Computed values

Crystal, Symmetry, System, Theory, Remark, Result
"bare θ-TaN(0001), ending in Ta", -, "F atom (in F4Mo; bonded to Mo, and to Ta of the surface; one of 2 alike) of reacted MoF6 (split into F4Mo (on Ta) and 2 × F (on Ta)), coverage 1.12 per nm²", r2SCAN ΔSCF on r2SCAN+rVV10 geometries, "not checked against measurements; the surface is metastable, as it has a lower form; other products may be lower", "BE(F 1s) + Φ(adsorbate-free surface) − BE(F 1s, F bonded to Mo in MoF6 gas) -3.00 eV; F 1s BE shift, initial-state part (adsorbate-free surface WF added, reference: F bonded to Mo in gas-phase MoF6) -0.38 eV; electronic relaxation part of the work-function-corrected fluorine 1s XPS shift vs. F attached to Mo in MoF6 vapour (Φ of the adsorbate-free surface added) -2.62 eV"
amorphous 2:1:2 indium-gallium-zinc oxide, -, "Zn atom (bonded to 4 O; 3.48 Å from the defect) at an O vacancy with one H 2.9 Å away (charge -1; as H on metal; the missing O was bonded to 2 Ga and 1 Zn; the metals nearest to the vacant site are In at 2.1 Å, In at 2.1 Å, Zn at 2.2 Å, Zn at 3.3 Å and Ga at 3.4 Å)", r2SCAN, "not checked against measurements; a learned potential made the glass; it may ionize in a larger cell; metals trap two of the electrons, and in HSE06 such forms are almost never as stable as charge +1; includes a lasting rearrangement of the glass; without the cell's charged background, about 0.2 eV higher per unit of positive charge; with the core hole its sign may differ", initial-state ΔBE(Zn 1s) vs. the Zn mean in the defect-free film 0.05 eV; defect-induced initial-state shift in the Zn 1s binding energy of the same atom 0.03 eV
diamond cubic elemental silicon, -, "substitutional C atom complexed with an interstitial F atom, net spin 1 μB at charge 0 and 0 μB at charge -1, in a metastable form at charge -1", HSE06, one charge is never the lowest (negative U); one charge would lose its carrier to a band; from an extrapolated curve; such values missed their lab check, "energy released on relaxing charge state -1 from the equilibrium geometry of charge state 0 to its own 0.13 eV; S (q = -1, from the q = 0 geometry) 5.2"
ZrO2 in the polar orthorhombic Pca2_1 structure with N substituted on 1.56% and Cl on 1.56% of the anion sites, -, "stress-free, Zr32O62NCl cell, uniform polarization reversal with the polar and spacer layers swapping roles", HSE06 on r2SCAN+rVV10 geometries, the band's highest image may be no saddle; another path to the same state is lower, calculated band gap (at the transition state) 5.34 eV
fluorinated m-ZrO2(-111) with 18.0 F/nm², -, "reaction Zr(tfac)4* → Zr vacancy + Zr(tfac)4(g) (tfac = trifluoroacetylacetonate) at a top Zr atom (originally bonded to 6 F; already out on the surface, 6.4 Å from its lattice site), in a rebuilt form of the surface, 1.33 nm² cell", HSE06-D3(BJ)//r2SCAN+rVV10, "not checked against measurements; a state may be metastable; crowded by its periodic images; includes a rearrangement of the surface; the surface has many rebuilt forms, and lower ones may exist; the surface is metastable, as it has a lower form", E_des of the etch product 3.34 eV
cubic diamond (carbon), -, "substitutional Ir atom, net spin 0 μB at charge +1 and 1 μB at charge 0", DD-r2SCAN, such values missed their lab check, "energy released on relaxing charge state +1 from the equilibrium geometry of charge state 0 to its own 0.33 eV; S (q = +1, from the q = 0 geometry) 11; energy of the effective phonon mode at charge +1, 1D configuration coordinate for the +1/0 transition 31 meV; energy released on relaxing charge state 0 from the equilibrium geometry of charge state +1 to its own 0.29 eV; S (q = 0, from the q = +1 geometry) 10; energy of the effective phonon mode at charge 0, 1D configuration coordinate for the +1/0 transition 28 meV"
COOH adsorbed on Rh(111) precovered with 1.9 acac per nm², -, "1.57 nm² cell, acac: acetylacetonate", RPBE//rev-vdW-DF2, the same calculation in rev-vdW-DF2 missed its lab check on clean surfaces, "E_form (ref. H2O(g), CH4(g), H2(g)) 1.89 eV"
cobalt metal (Co), #194, "unsupported (10-10) film with a thickness of 2.98 nm, made, 28 atomic layers, both faces Co-terminated and cut 0.71 Å above the next layer, 300 K, current along [1-210]", RPBE on rescaled PBEsol geometries, not checked against measurements; a lower magnetic state may have been missed, width-normalized ballistic conductance at ΔEF = -0.2 eV 39.8 G₀/nm; width-normalized ballistic conductance at ΔEF = -0.1 eV 40.8 G₀/nm; width-normalized ballistic conductance at ΔEF = +0.1 eV 43.2 G₀/nm; width-normalized ballistic conductance at ΔEF = +0.2 eV 44.3 G₀/nm
the aqueous cleavage of the Si-O bond of Si(CH2OH)(OH)2-OSiH3 (a cluster model of a low-k film or a silane's monolayer) by OH⁻, -, "3 further explicit waters, etchant at 1 mol/L, associative path", ωB97M-V/SMD//B3LYP-D4, this method missed its lab check, gas-phase electronic contribution to the activation free energy at 25 °C 22.8 kJ mol⁻¹; continuum solvation contribution to the Gibbs energy of activation at 25 °C 14.6 kJ mol⁻¹; zero-point vibrational energy (ZPVE) contribution to the Gibbs energy of activation at 25 °C 1.8 kJ mol⁻¹; thermal enthalpy correction to ΔG‡ (excluding ZPE) at 25 °C -5.0 kJ mol⁻¹; entropic barrier −TΔS‡ at 25 °C 13.4 kJ mol⁻¹
"indium zinc oxide (amorphous, 2 In per 1 Zn)", -, "In atom (with a share of the trapped electrons; neighbours O at 2.13, 2.17, 2.19 and 2.33 Å; nearest metal In at 2.98 Å; 3.35 Å from the defect) at interstitial H (charge -1; as a hydroxyl; nearest metals In at 2.4 Å, In at 2.5 Å, Zn at 2.6 Å, In at 2.7 Å and In at 2.8 Å)", HSE06 on r2SCAN geometries, "such values missed their lab check, which had only other elements; a learned potential made the glass; it may ionize in a larger cell; metals trap two of the electrons, and in HSE06 such forms are almost never as stable as charge +1; includes a lasting rearrangement of the glass", ¹¹⁵In nuclear quadrupole coupling constant (C_Q) -165 MHz; quadrupolar asymmetry parameter ηQ 0.74
(CH3)3CNH2(ads) on HfN(100) with Hf/N termination, -, -, detailed balance with unit sticking on optB88-vdW//rev-vdW-DF2, the same calculation in rev-vdW-DF2 missed its lab check on binding energies, common logarithm of the desorption rate coefficient k_des in s⁻¹ at 200 °C 2.9; common logarithm of the desorption rate coefficient k_des in s⁻¹ at 300 °C 5.3; common logarithm of the desorption rate coefficient k_des in s⁻¹ at 400 °C 6.9
the second intermediate in the aqueous cleavage of the Ge-Ge bond of GeH(OH)2-GeH3 (a cluster model of germanium) by HF2⁻ with NH4⁺, -, "3 further explicit waters, etchant at 1 mol/L, its parts already together, associative path; at this point: with the bond broken and a new group on the center", ωB97M-V/SMD//B3LYP-D4, -, IAO charge on the central Ge atom 1.55 e; q_IAO(leaving Ge) -0.35 e; Ge-F WBO (newly formed bond) 0.61
amorphous Si3N4 with 4.3 NH2 and 4.3 NH per nm², -, "etch step (*N)3Si(NH2) + HCl(g) → (*N)2SiCl(NH2) + *NH (HCl breaking the Si-N back bond), at a site where one Si atom starts bonded to N at 1.73, N at 1.73, N at 1.79, N at 1.79 Å, 1.16 nm² cell", HSE06-D3(BJ)//r2SCAN+rVV10, "not checked against measurements; one patch of a glass that a learned potential made; one site of one small amorphous model; the surface is metastable, as it has a lower form", "reaction energy relative to the separated reactants, at the most favorable site found -1.45 eV"
lanthanum disilicide (LaSi2), #141, Si self-interstitial, r2SCAN, not checked against measurements; a lower path may exist, "activation volume of migration in the basal plane 10.8 Å3; ν* (Vineyard), ⊥ c 8.4 THz; unstable-mode frequency (magnitude) at the saddle point for a jump in the ab plane 1.3 THz"
clean (0001) face of Al2O3 in the alpha phase, -, "surface Al atom (bonded to 3 O, and to Cl of the adsorbate; 0.4 Å above the adsorbate-free surface's top heavy atom; Al-O 1.69 to 1.84 Å, Al-adsorbate Cl 2.28 Å; one of 2 alike) beside the adsorbed product of the step SiCl3* → SiCl2* + Cl* (earlier: Si2Cl6 dissociates at its bond to SiCl3; SiCl3 = trichlorosilyl), coverage 0.73 per nm²", HSE06 ΔSCF on r2SCAN+rVV10 geometries, "its lab check passed, but had no case like this; the product may have lower forms", Al 2p3/2 BE shift from the substrate signal 0.92 eV
Mo-O bond breaking by HF2⁻(aq) in MoO3 modeled as a MoO2(OH)-OMoO2OH cluster, -, "2 further explicit waters, etchant at 1 mol/L, a path on which the metal first binds the new group", LC-ωPBE-D3(BJ)/SMD//B3LYP-D4, "this method missed its lab check; the change with temperature is unreliable; the metal has fewer neighbors than in many solids, so may react far more easily than its film; the metal may hold too few waters; ωB97M-V's barriers on metals are below measured ones; forms with a further bridge, which can be much lower, were left out", "log₁₀(k_TST/s⁻¹) per bond (80 °C, [etchant] = 1 M) 9.4"
the reaction AlFI* → AlI* + F* on Al-terminated D023-ZrAl3(110), -, -, harmonic transition-state theory on optB88-vdW//rev-vdW-DF2, the same calculation in rev-vdW-DF2 missed its lab check on barriers, log10 of the forward rate constant in s⁻¹ at 200 °C 7.7; log10 of the forward rate constant in s⁻¹ at 300 °C 8.7; log10 of the forward rate constant in s⁻¹ at 400 °C 9.3; log10 of the reverse reaction rate per site in s⁻¹ at unit coverages and 300 °C 10.8
"hydroxylated wurtzite ZnO(0001), with 5.6 bridging OH per nm²", -, "C atom (in C4H10Al; bonded to 2 H, C and Al; C-C 1.54 Å, C-Al 1.97 Å) of reacted AlEt3 (split into C4H10Al (on O) and C2H5 (on Zn)), coverage 0.92 per nm²", r2SCAN on r2SCAN+rVV10 geometries, the slab has an unscreened polarization field; other products may be lower, ground-state QTAIM charge of C -0.61 e; atoms-in-molecules (AIM) charge on C with the core vacancy present and its charge counted -1.29 e; change in adsorbate Bader electron population from the ground state to the core-hole state (overestimates electron transfer) 0.17
WC, P-6m2, "V migration by the vacancy mechanism, on W's site, paired with a vacancy of W", PBEsol on r2SCAN geometries, not checked against measurements, "Eb(solute–vacancy), with Eb > 0 for attraction 0.13 eV"
gaseous As(OH)(OiPr)2⁻, -, "doublet, in loosely held pieces, anion of: hydroxydiisopropoxyarsine", ωB97X-D3(BJ), -, As partial atomic charge (Hirshfeld) 0.03 e; Hirshfeld atomic spin population of arsenic 0.70
product complex of the gas-phase protolysis Ru(MeCp)2 + HI → Ru(MeCp)I + MeCpH, -, singlet; MeCpH: 1-methylcyclopentadiene, PBE0-D3(BJ)//ωB97X-D3(BJ), not checked against measurements, relative enthalpy ΔH at 298 K (isolated reactants taken as zero) 0.1 kJ mol⁻¹
amorphous In-Ga oxide (In:Ga = 2:1), -, "Ga atom (bonded to 4 O; 2.97 Å from the defect) at an O vacancy holding two H (charge 0; as two H on metals; the missing O was bonded to 4 In; nearest metals In at 2.2 Å, In at 2.2 Å, In at 2.3 Å, In at 2.4 Å and Ga at 3.7 Å)", HSE06 on r2SCAN geometries, such values missed their lab check; a learned potential made the glass, C_Q (e²qQ/h) of ⁷¹Ga 14.6 MHz
unsupported ultrathin film of rutile-phase GeO2 (P42/mnm) consisting of 4 cation planes parallel to (110), -, "2×1 cell, with 2 HF taken up on each face per 36 Å² cell", one-shot HSE06 on r2SCAN+rVV10 orbitals and geometries, not checked against measurements; sensitive to the arrangement of H; the k-mesh can miss a band edge, "electron affinity from the bulk CBM, averaged over both surfaces 5.37 eV"
"La2O3(0001) (hexagonal, hydroxylated, 10.0 OH/nm²)", -, "C atom (in C9H24N3Zr; bonded to 3 H and C; one of 3 alike) of the adsorbed product of the step O-H* + Zr(NEtMe)4 → O-Zr(NEtMe)3* + HNEtMe, coverage 0.83 per nm²", HSE06 ΔSCF on r2SCAN+rVV10 geometries, "not checked against measurements; one of several forms of this termination; the surface is metastable, as it has a lower form; the product may have lower forms; a little less sure, as it converged slowly", core-level C 1s binding-energy shift relative to C bonded to 3 H and C in gaseous Zr(NEtMe)4 -1.23 eV
"GaN:Hg (P63mc, [Hg] = 1.2×10²¹ cm⁻³, 2.78% of Ga sites)", -, "periodic array of neutral dopants, at the undoped r2SCAN lattice, no spin-orbit coupling", LAK on r2SCAN geometries, not checked against measurements; its carriers are neither clearly free nor bound; the valence band edge is ill-defined, "calculated mean energy of the in-gap dopant band (minority spin, VBM = 0) 0.25 eV; calculated E_min − EV for the minority-spin impurity band in the band gap 0.01 eV; calculated in-gap IB maximum, E_max − Ev (minority spin) 0.49 eV; percentage occupancy of the spin-down (minority) impurity band in the gap 50 %; Hg contribution to the minority-spin impurity band in the band gap 15 %; combined contribution of the sites adjacent to the Hg dopant to the spin-minority defect band in the gap 43 %"
4H-carborundum, #186, "N substitutional on C complexed with a S substitutional on C, 4H polytype, charge 0, spin 1/2, on the hexagonal site of C and the quasi-cubic site of C, about Cs symmetry, nucleus: Si with 4 C at 1.88 to 1.90 Å, 2.75 Å from the atom with the most spin, mean of 2 alike", DD-PBE0 on HSE06 geometries, probably depends on the cell's size, Voronoi spin population of the atom 0.059 electrons
zinc-blende ZnSe, F-43m, Bi on Se's site, DD-RSH-CAM, this method missed its lab check on levels, free-to-bound emission linewidth at 300 K (hole capture in charge state -1) 0.34 eV
"cleavage of hydrogen from surface-bound CH3CH(CH3)NH2, with CH3CH(CH2)NH2 and H both staying adsorbed, on NiAl(100) terminated by aluminum", -, -, harmonic transition-state theory on rev-vdW-DF2, this method missed its lab check on barriers, log10 of the forward rate constant in s⁻¹ at 200 °C 3.1; log10 of the forward rate constant in s⁻¹ at 300 °C 4.7; log10 of the forward rate constant in s⁻¹ at 400 °C 5.8; log10 of the reverse reaction rate per site in s⁻¹ at unit coverages and 300 °C -2.3; log10 of the reactive sticking coefficient at 300 °C -0.2
amorphous In-Ga oxide (In:Ga = 1:2), -, "O atom (bonded to 4 In; 3.00 Å from the defect) at interstitial H (charge -1; as H on metal; nearest metals Ga at 1.8 Å, In at 2.1 Å, In at 2.4 Å, In at 3.3 Å and Ga at 3.5 Å)", LAK on r2SCAN geometries, such values missed their lab check; a learned potential made the glass; usually not the lowest form at this charge; includes a lasting rearrangement of the glass, ¹⁷O quadrupole coupling C_Q (eQV_zz/h) 4.00 MHz
"hydroxylated α-cristobalite SiO2(101) (single silanols, 4.9 OH/nm²)", -, "band of the O-H stretch of weakly hydrogen-bonded OH bonded to Si (one mode per cell) at the reacting site before the step Si-O-H* + HfCl4 → Si-O-HfCl3* + HCl (earlier: SiCl4 binds at O-H and loses Cl as HCl, then H2O replaces the grafted group's Cl with OH, releasing HCl (three times)), 1.6 nm² cell", PBEsol, not checked against measurements, infrared band strength per cell for out-of-plane polarisation 2.8 km/mol
C-type yttrium sesquioxide, -, "Ca substitutional on Y complexed with a N substitutional on O, charge +2, spin 1, on the Y site with 6 O at a mean 2.28 Å, about C1 symmetry, nucleus: Y with 5 O at 2.16 to 2.31 Å and 1 N at 2.70 Å, 2.7 Å from the atom with the most spin", HSE06, the isotropic part lacks core polarization, smallest-magnitude principal value of the ⁸⁹Y hyperfine tensor -1.62 MHz; ⁸⁹Y principal hyperfine coupling constant (intermediate in magnitude) -1.65 MHz; ⁸⁹Y hyperfine A-tensor eigenvalue of largest magnitude -4.74 MHz
substitutional N on an O site near the amorphous SiO2/amorphous InGaZnO4 interface, -, "1.3 Å into the amorphous InGaZnO4 from interface 1, at a site bonded to 1 Ga + 2 In", HISS, one site in one model; shallow levels aren't counted; includes a wider rearrangement of the stack; a lower state of another sort isn't counted; a more oxidized form may be more stable, stable charge state at the VBM of amorphous InGaZnO4 5 e; stable defect charge for the Fermi level at the bottom of the conduction band of amorphous InGaZnO4 -1 e